First-principles data

Crystal & Symmetry & Case & Functional & Remark & Result \\
\hline
reaction Ni(CH2CHCH2)(Cp)* → Ni(CH2CHCH2)* + (Cp)* on Ni/Si-terminated NiSi(111) precovered with 2.6 H per nm² & - & A = 1.16 nm² & RPBE//rev-vdW-DF2 & the layer rearranges into a higher form than its reference, and a lower one may exist; the barrier may be too high, as the path starts above the reactants' lowest state; DFT didn't follow the whole path; the reactant is unbound in this method, so this means little & intrinsic activation energy of the surface step, from the adsorbed reactant 0.69 eV \\
IGZO & No. 160 & point defect Al$_\text{i}$, ordered approximant, 1e20 defects/cc, each with charge +3, excl. free-carrier scattering, directional avg. & PBEsol (partly with r2SCAN force constants) + T-matrix and Boltzmann transport & the same calculation in r2SCAN missed its lab check on dopants that give free carriers; the defect's scattering is probably a little low; the real, disordered material conducts heat much less well & phonon heat conductivity at a temperature of 200 K 20.7 W/mK; phonon heat conductivity at a temperature of 400 K 10.9 W/mK; phonon heat conductivity at a temperature of 600 K 7.62 W/mK \\
otherwise clean Ge(001)-2×1 with an in-plane strain of −1.5% & - & reaction SiH3* → SiH2* + H* (decomposition of an adsorbed fragment; the group's H moves to a surface Ge atom that is two bonds from its site, and its Si atom bonds to a surface Ge atom that is two bonds from its site) at the two atoms of one dimer (Ge-SiH3 and Ge-H), surface supercell of 2.48 nm² & r2SCAN+rVV10 & not checked against measurements & ΔE$_{rxn}$, product at the best site found -0.28 eV \\
dissociation of Al(CH$_3$CH(CH$_2$)CH$_3$)(CH$_2$CHCH$_2$)* into Al(CH$_2$CHCH$_2$)* and CH$_3$CH(CH$_2$)CH$_3$* on Al-terminated NiAl(100) & - & - & harmonic transition-state theory on rev-vdW-DF2 & this method missed its lab check on barriers & base-10 logarithm of the forward reaction rate constant in s⁻¹ at 200 °C 2.1; base-10 logarithm of the forward reaction rate constant in s⁻¹ at 300 °C 3.9; base-10 logarithm of the forward reaction rate constant in s⁻¹ at 400 °C 5.1; base-10 logarithm of the per-site reverse rate constant in s⁻¹ at 300 °C and unit coverages 1.7 \\
dissociative step Si$_2$Cl$_6$* → 2 SiCl$_3$* on the Si-terminated NiSi$_2$(111) slab precovered to 15.6 Ni nm⁻² & - & A = 1.15 nm² & harmonic transition-state theory on RPBE//rev-vdW-DF2 & only an estimate, as no saddle converged; further bonds break past the saddle; the reactant is unbound in this method, so this means little & base-10 logarithm of the forward reaction rate constant in s⁻¹ at 200 °C 13.0; base-10 logarithm of the forward reaction rate constant in s⁻¹ at 300 °C 13.1; base-10 logarithm of the forward reaction rate constant in s⁻¹ at 400 °C 13.0 \\
clean Ir(111) surface & - & Si atom (in C8H20N2Si; bonded to 2 N, and to 2 Ir of the surface) of reacted SiH2(NHtBu)2 (split into C8H20N2Si (on Ir) and 2 × H (on Ir)), coverage = 0.63/nm2 & r2SCAN ΔSCF on r2SCAN+rVV10 geometries & not checked against measurements; other products may be lower & core-level Si 2p3/2 binding-energy shift (relative to Si bonded to 2 H and 2 N in gaseous SiH2(NHtBu)2, after adding the adsorbate-free surface's work function) -0.80 eV; initial-state part of the Si 2p3/2 shift (relative to Si bonded to 2 H and 2 N in gaseous SiH2(NHtBu)2, after adding the adsorbate-free surface's work function) 2.26 eV; final-state (screening) part of the Si 2p3/2 shift (relative to Si bonded to 2 H and 2 N in gaseous SiH2(NHtBu)2, after adding the adsorbate-free surface's work function) -3.06 eV \\
amorphous Ga-Zn oxide (Ga:Zn = 1:1) & - & O atom (bonded to 2 Ga and 1 Zn; 3.16 Å from the defect) at an O vacancy holding two H (charge +2; as one H on metal and a hydroxyl; the missing O was bonded to 2 Ga and 1 Zn; nearest metals Ga at 1.9 Å, Ga at 1.9 Å, Ga at 3.5 Å, Zn at 3.8 Å and Ga at 3.8 Å) & DFT (r2SCAN) & not checked against measurements; a learned potential made the glass; includes a lasting rearrangement of the glass; without the cell's charged background, about 0.2 eV higher per unit of positive charge; with the core hole its sign may differ & initial-state oxygen 1s core-electron binding energy minus its mean value in the film without defects 0.22 eV; initial-state contribution to the O 1s binding energy shift, referenced to the same atom with no defect present 0.14 eV \\
monoclinic zirconium(IV) oxide & No. 14 & Ge$_\text{Zr}$-Y$_\text{Zr}$, q = 0, S = 1/2, approximately C1 symmetry & r2SCAN on HSE06 geometries & a lower, rearranged state exists & total spin-up minus spin-down population of the Ge atoms -0.01 electrons; total spin-up minus spin-down population of the O atoms 1.03 electrons; total spin-up minus spin-down population of the Y atoms 0.01 electrons; total spin-up minus spin-down population of the Zr atoms -0.03 electrons \\
amorphous Ga-Zn-O with Ga:Zn = 5:1 & - & O atom (neighbours Ga at 1.89 Å (which has 4 O), Ga at 1.93 Å (4 O), Ga at 1.94 Å (4 O); 2.22 Å from the defect) at an O vacancy (charge +2; the missing O was bonded to 3 Ga; nearest metals Ga at 2.2 Å, Ga at 2.3 Å, Ga at 2.4 Å, Ga at 2.9 Å and Ga at 3.3 Å) & DFT (r2SCAN) & not checked against measurements; a learned potential made the glass; without the cell's charged background, about 0.2 eV higher per unit of positive charge; with the core hole its sign may differ & initial-state oxygen 1s core-electron binding energy minus its mean value in the film without defects 1.11 eV; initial-state contribution to the O 1s binding energy shift, referenced to the same atom with no defect present 1.27 eV \\
CuI adsorbed on Al-terminated θ-CuAl2(001) precovered with 19.2 H per nm² & - & 1.46 nm² cell & rev-vdW-DF2 & - & nearest-neighbour Cu_ads–Al_surf distance 2.50 Å; shortest bond from adsorbate Cu to surface Cu 2.60 Å; nearest-neighbour I_ads–Al_surf distance 2.63 Å; intramolecular Cu–I bond length of the adsorbed species 2.72 Å \\
amorphous In-Ga-Zn oxide (In:Ga:Zn = 1:3:2) & - & Ga atom (bonded to 4 O; 2.78 Å from the defect) at interstitial H (charge +1; as a hydroxyl; nearest metals Zn at 2.3 Å, In at 2.6 Å, Ga at 2.8 Å, Zn at 2.9 Å and Ga at 2.9 Å) & DFT (r2SCAN) & such values missed their lab check; a learned potential made the glass; includes a lasting rearrangement of the glass & ⁷¹Ga C_Q 12.6 MHz; asymmetry parameter η of the electric field gradient tensor 0.56 \\
diamond cubic elemental silicon & No. 227 & Bi$_\text{Si}$-Si$_\text{i}$, charge 0, spin 1/2, about Cs symmetry, nucleus: Si with 4 Si at 2.29 to 2.45 Å and 1 Bi at 3.06 Å, part of the defect, 3.06 Å from the atom with the most spin & DD-PBE0 on HSE06 geometries & the isotropic part lacks core polarization & ²⁹Si a$_{iso}$ -8.70 MHz; b(²⁹Si) (A∥ = a + 2b) -7.15 MHz \\
wurtzite gallium mononitride & - & point defect Pt$_\text{Ga}$, charge +2, spin 1/2, about Cs symmetry, nucleus: Ga with 4 N at 1.92 to 1.97 Å, 3.29 Å from the atom with the most spin, mean of 2 alike & hybrid DFT (HSE06) & rough, as it's sensitive to the k-mesh; the isotropic part lacks core polarization & principal value of A(⁶⁹Ga) closest to zero -5.82 MHz; ⁶⁹Ga principal hyperfine coupling constant (second largest in magnitude) -16.6 MHz; largest-magnitude principal value of the ⁶⁹Ga hyperfine tensor -19.6 MHz \\
In-Ga-Zn oxide (amorphous, 2:1:2 metal atomic ratio) & - & O atom (bonded to 1 In and 2 Ga; 2.66 Å from the defect) at interstitial H (charge -1; as H on metal; nearest metals Ga at 1.6 Å, Ga at 1.9 Å, Zn at 3.1 Å, In at 3.1 Å and Ga at 3.4 Å) & HSE06 on r2SCAN geometries & such values missed their lab check; a learned potential made the glass; usually not the lowest form at this charge; includes a lasting rearrangement of the glass & C_Q (e²qQ/h) of ¹⁷O 5.17 MHz \\
initially clean Ru(10$\bar{1}$0) after adsorption of 13.1 Br atoms per nm² & - & removal of one surface atom as RuBr4(g), cell area 0.92 nm² & r2SCAN+rVV10 & not checked against measurements; a rebuilt layer, which a real surface needn't reach; an upper bound; r2SCAN+rVV10's magnetism here may be an artefact & E$_{rem}$, lowest value among the sites found, any ligands sourced from the surface 0.43 eV \\
tungsten silicide & No. 139 & point defect Ge$_\text{Si}$ & optB86b-vdW on r2SCAN geometries & not checked against measurements; may not be converged with the cell's size & solution energy of Ge relative to bulk Ge and bulk Si 0.69 eV \\
bare amorphous Al2O3 & - & ligand transfer O* + TiF4 → O-TiF3* + F*, which hands F to a top Al atom (originally bonded to 3 O), 1.11 nm² cell & rev-vdW-DF2//r2SCAN+rVV10 & not checked against measurements; one patch of a glass that a learned potential made & binding energy of the reactant on the surface before reaction (negative if bound) -2.34 eV \\
carborundum & No. 186 & decohesion between adjacent (11$\bar{2}$0) planes, 4H structure, split between atomic planes spaced by 1.54 Å, each face exposing both silicon and carbon & DFT (r2SCAN) & - & tensile stress across the cleavage plane when rigidly opened by 0.15 Å 31.9 GPa; tensile stress across the cleavage plane when rigidly opened by 0.3 Å 49.1 GPa; tensile stress across the cleavage plane when rigidly opened by 0.45 Å 56.7 GPa; tensile stress across the cleavage plane when rigidly opened by 0.56 Å 58.1 GPa; tensile stress across the cleavage plane when rigidly opened by 0.6 Å 57.9 GPa; tensile stress across the cleavage plane when rigidly opened by 0.8 Å 53.8 GPa \\
α-cristobalite SiO2(101) with 4.9 single silanols per nm² & - & reaction O-H* + SiH2Me2 → O-SiHMe2* + H2 (first ligand exchange), 1.63 nm² cell & RPBE//r2SCAN+rVV10 & r2SCAN+rVV10 missed its lab check on barriers & E$_a$ (from the adsorbed state) 1.70 eV; ΔE‡ relative to separated reactants 1.89 eV; E$_a$,rev (from adsorbed products) 2.47 eV; overall barrier for reaction and desorption, taken as the largest uphill energy difference from any earlier to any later state 1.89 eV \\
Br-doped 2H-MoTe$_2$ (P63/mmc) with 1% of Te sites substituted (2.6×10²⁰ cm⁻³) & - & no SOC, bulk layered, periodic neutral dopants at the undoped r2SCAN+rVV10 lattice constants, m site & LAK on r2SCAN+rVV10 geometries & not checked against measurements; another form is close in energy, and other methods may prefer it & separation of the K conduction valley above the conduction band edge in the pristine host 0.171 eV; doping-induced change in the separation of the K conduction valley from the CB minimum -0.017 eV; energy of the K valence-band valley below the valence-band maximum in the undoped host 0.025 eV; shift on doping of the K hole-valley depth below the valence band maximum -0.004 eV \\
the aqueous cleavage of the Si-O bond of SiF3-OZr(OH)3 (a cluster model of a silicate of Zr) by H3PO4 & - & 3 further explicit waters, etchant at 1 mol/L, associative path & r2SCAN-D4/SMD//B3LYP-D4 & this method missed its lab check; rough, as its top isn't a saddle; the metal has fewer neighbors than in many solids, so may react far more easily than its film; the metal may hold too few waters; forms with a further bridge, which can be much lower, were left out & largest free energy barrier at 25 °C measured from the reactants or any preceding minimum 57.1 kJ/mol; decadic logarithm of the Eyring–Polanyi rate per bond in s⁻¹ at 25 °C with etchant at 1 mol dm⁻³ 2.8 \\
gas-phase dissociative ionization e⁻ + WO2(OMe)2 → WO(OMe)2 + O⁺ + 2 e⁻ & - & - & CCSD(T)//ωB97X-D3(BJ) & not checked against measurements & thermodynamic threshold (T = 0 K) 20.40 eV \\
monolayer AlS (GaSe type) on monolayer PtS$_2$, antiparallel-stacked, AbC BaaB & - & bottom-up stacking notation, uppercase anions, strained into a commensurate 1×1 cell & optB86b-vdW & not checked against measurements & energy relative to AbC AccA stacking 3.51 meV per unit cell; distance from the top atomic plane of the lower layer to the bottom atomic plane of the upper layer 3.052 Å; out-of-plane potential difference (top minus bottom, in vacuum) 155.2 mV; rigid-layer shear mode frequency 19.4 cm^-1; rigid-layer breathing mode frequency 35.7 cm^-1 \\
gaseous AlCl2(NC4H8) & - & name: dichloro(pyrrolidino)aluminium & G0W0@ωB97X-D3(BJ)//ωB97X-D3(BJ) & not checked against measurements & ionization energy of occupied level 20, counted from the highest, degenerate levels grouped 24.1 eV; ionization energy of occupied level 21, counted from the highest, degenerate levels grouped 25.0 eV; ionization energy of occupied level 22, counted from the highest, degenerate levels grouped 28.2 eV \\